crystal  symmetry  functional  remark  alloy formation enthalpy from the C2/m parent compounds Ta5Ir and Ta5Ni [meV/atom]
Ta10NiIr  P-1  PET-OMat-S (machine-learned potential)  doubtful: the cell and its end members may not have kept one structure  -0.502